Computed values

Within r2SCAN meta-GGA, CuNiAlB2 in Cmmm (1 + 1 superlattice) is found to have a mean bond length at the Cu site for 6-fold coordination of 2.357 Å.